With LAK on r2SCAN geometries, we obtain for an O atom (bonded to 1 In and 2 Ga; 2.80 Å from the defect) at an O vacancy holding two H (charge +2; as one H on metal and a hydroxyl; the missing O was bonded to 2 In, 1 Ga and 1 Zn; nearest metals Ga at 1.8 Å, In at 2.2 Å, Zn at 2.5 Å, In at 2.5 Å and In at 3.6 Å) in amorphous In-Ga-Zn oxide (In:Ga:Zn = 2:3:1) (remark: such values missed their lab check; a learned potential made the glass) a NQCC C_Q for ¹⁷O of 4.57 MHz.

With DFT (r2SCAN), we obtain for an O atom (bonded to 1 In, 1 Ga and 1 Zn; 2.76 Å from the defect) at an O vacancy holding two H (charge 0; as two H on metals; the missing O was bonded to 1 Ga and 2 Zn; nearest metals Zn at 1.7 Å, Ga at 2.2 Å, Zn at 2.6 Å, Zn at 3.3 Å and Ga at 3.7 Å) in low-density amorphous structure of InGaZnO4 at 5.53 grams per cubic centimetre (remark: such values missed their lab check; a learned potential made the glass; includes a lasting rearrangement of the glass) a NQCC C_Q for ¹⁷O of 5.39 MHz and an electric-field-gradient (EFG) asymmetry η of 0.41.

With DFT (r2SCAN), we obtain for an O atom (bonded to 1 In and 2 Ga at 1.86 to 2.23 Å) in non-crystalline In-Ga oxide of metal composition In:Ga = 1:1 (quenched structure 4, no defects) (remark: such values missed their lab check; a learned potential made the glass) a NQCC C_Q for ¹⁷O of 5.67 MHz and an electric-field-gradient (EFG) asymmetry η of 0.28.

Calculations on an O atom (bonded to 3 In; 2.83 Å from the defect) at interstitial H (charge +1; as a hydroxyl; nearest metals In at 2.6 Å, In at 2.6 Å, In at 2.6 Å, In at 3.1 Å and In at 3.5 Å) in am-In2O3 with DFT (r2SCAN) (remark: such values missed their lab check; a learned potential made the glass) yield a NQCC C_Q for ¹⁷O of 5.18 MHz and an electric-field-gradient (EFG) asymmetry η of 0.44.

With HSE06 on r2SCAN geometries, we obtain for an O atom (bonded to 1 In and 2 Ga; 2.93 Å from the defect) at an O vacancy (charge +2; the missing O was bonded to 1 Ga and 2 Zn; nearest metals Zn at 2.4 Å, Zn at 2.5 Å, Ga at 3.0 Å, Zn at 3.6 Å and Zn at 3.6 Å) in non-crystalline In–Ga–Zn oxide with [In]:[Ga]:[Zn] = 1:1:2 (remark: such values missed their lab check; a learned potential made the glass) a NQCC C_Q for ¹⁷O of 4.79 MHz.

Calculations on an O atom (bonded to 2 Ga and 1 Zn; 2.98 Å from the defect) at an O vacancy holding one H (charge +1; as H on metal; the missing O was bonded to 3 Ga; nearest metals Ga at 1.7 Å, Ga at 2.0 Å, Ga at 2.7 Å, Zn at 3.2 Å and Zn at 3.2 Å) in amorphous Ga-Zn oxide (Ga:Zn = 1:1) with LAK on r2SCAN geometries (remark: such values missed their lab check; a learned potential made the glass) yield a NQCC C_Q for ¹⁷O of 4.55 MHz.

With HSE06 on r2SCAN geometries, we obtain for an O atom (bonded to 1 In and 3 Zn; 3.16 Å from the defect) at interstitial H (charge -1; as a hydroxyl; nearest metals Zn at 2.5 Å, Ga at 2.6 Å, Zn at 2.6 Å, Zn at 2.6 Å and In at 2.7 Å) in non-crystalline In–Ga–Zn oxide with [In]:[Ga]:[Zn] = 3:1:2 (remark: such values missed their lab check; a learned potential made the glass; it may ionize in a larger cell; metals trap two of the electrons, and in HSE06 such forms are almost never as stable as charge +1; includes a lasting rearrangement of the glass) a NQCC C_Q for ¹⁷O of -1.58 MHz.

Calculations on an O atom (bonded to 3 In; 3.38 Å from the defect) at an O vacancy (charge 0; the missing O was bonded to 2 In, 1 Ga and 1 Zn; nearest metals In at 1.6 Å, In at 2.0 Å, Zn at 2.5 Å, Ga at 2.8 Å and Zn at 3.6 Å) in non-crystalline In–Ga–Zn oxide with [In]:[Ga]:[Zn] = 5:1:3 with DFT (r2SCAN) (remark: such values missed their lab check; a learned potential made the glass) yield a NQCC C_Q for ¹⁷O of 5.94 MHz and an electric-field-gradient (EFG) asymmetry η of 0.49.

Calculations on an O atom (bonded to 4 Zn at 1.92 to 2.09 Å) in amorphous In-Zn oxide (In:Zn = 1:5) (defect-free, quenched sample 1) with r2SCAN with semicore states (remark: such values missed their lab check; a learned potential made the glass; the sign means little, as η is near 1) yield a NQCC C_Q for ¹⁷O of 1.57 MHz.

With LAK on r2SCAN geometries, we obtain for an O atom (bonded to 3 Ga; 3.34 Å from the defect) at interstitial H (charge +1; as a hydroxyl; nearest metals Zn at 2.4 Å, Ga at 2.4 Å, Ga at 2.5 Å, Ga at 2.5 Å and Zn at 2.6 Å) in non-crystalline In–Ga–Zn oxide with [In]:[Ga]:[Zn] = 1:3:6 (remark: such values missed their lab check; a learned potential made the glass; includes a lasting rearrangement of the glass) a NQCC C_Q for ¹⁷O of 5.72 MHz.

With DFT (r2SCAN), we obtain for an O atom (bonded to 1 In and 3 Ga; 3.87 Å from the defect) at an O vacancy holding two H (charge 0; as two H on metals; the missing O was bonded to 1 In and 2 Ga; nearest metals Ga at 1.9 Å, In at 2.4 Å, In at 3.1 Å, Ga at 3.3 Å and Ga at 3.4 Å) in non-crystalline In-Ga oxide of metal composition In:Ga = 1:2 (remark: such values missed their lab check; a learned potential made the glass; includes a lasting rearrangement of the glass) a NQCC C_Q for ¹⁷O of -3.10 MHz and an electric-field-gradient (EFG) asymmetry η of 0.59.

With LAK on r2SCAN geometries, we obtain for an O atom (bonded to 1 In and 3 Zn; 2.93 Å from the defect) at interstitial H (charge -1; as H on metal; nearest metals Zn at 1.7 Å, In at 2.0 Å, Zn at 3.0 Å, In at 3.0 Å and Zn at 3.5 Å) in non-crystalline In–Ga–Zn oxide with [In]:[Ga]:[Zn] = 2:1:3 (remark: such values missed their lab check; a learned potential made the glass; usually not the lowest form at this charge; the sign means little, as η is near 1) a NQCC C_Q for ¹⁷O of -2.50 MHz.